DFT results

| crystal | space group | case | method | remark | result |
|---|---|---|---|---|---|
| KAgF6 | R-3m | Cd substituting for Ag, 1 in 4 | DFT (r2SCAN) | doubtful: two programs disagree under PBEsol | change in volume per atom 1.214 % |
| Mn1 P1 Se4 | No. 12 | - | r2SCAN+rVV10 | - | magnetic moment 0.40 μB/atom |
| ordered K₀.₅Na₀.₅TaO₃ | No. 225 | substitutional Pb impurity at the Na site (Pb_Na), substituted fraction x = 1/4 | hybrid DFT (HSE06) | - | calculated widest gap near the Fermi level 3.668 eV; calculated gap between filled and empty levels 0.000 eV |
| stannite-type Cu₂CdSiTe₄ | - | - | DFT (LDA) | - | calculated widest gap near the Fermi level 0.294 eV; calculated gap between filled and empty levels 0.294 eV |